hydroxylated (-111) face of monoclinic-phase ZrO2 bearing 4.5 bridging OH groups per square nanometer, F atom (bonded to S; one of 5 alike) of intact adsorbed SF6, coverage 0.75 × 10¹⁴ cm⁻²
functional: r²SCAN+rVV10
bond length d(F-S): 1.57 Å
height along the surface normal, measured from the adsorbate-free slab's topmost heavy atom: 3.2 Å

alpha-quartz silicon dioxide [P3221, trigonal], S–F complex (S_{O}–F_{i}), charge state +1, C1 symmetry
functional: HSE06 at r²SCAN's lattice
F-S bond distance at the defect site: 1.605 Å